Simulation summary

| crystal | symmetry | system | method | result |
|---|---|---|---|---|
| La-Ru-Zn compound La3Ru2Zn4 | C2/m | - | r2SCAN+SOC | electronic DOS in a window of about ±0.2 eV centered on the Fermi energy 0.541 states/eV per atom |
| MgZrPd2 | P63/mmc | - | hybrid DFT (HSE06) | electronic DOS in a window of about ±0.2 eV centered on the Fermi energy 0.543 states/eV per atom; GH 32.37 GPa; Young's modulus (Voigt–Reuss–Hill average) 89.49 GPa; c11 172.9 GPa; c12 99.76 GPa; c13 98.24 GPa |
| Ce-Ni compound CeNi | Cmcm | uniaxial strain ∥ [010]: +1%, transverse dimensions constant | DFT (PBEsol) | electronic DOS in a window of about ±0.2 eV centered on the Fermi energy 2.231 states/eV per atom; mean Fermi velocity ⟨vF⟩ 1.596 10⁵ m/s; strain energy 0.358 meV/atom; uniaxial stress (+ tensile, − compressive) 0.867 GPa |
| Nb-Co-Al compound NbCo4Al | F-43m | - | DFT-LDA | electronic DOS in a window of about ±0.2 eV centered on the Fermi energy 1.173 states/eV per atom |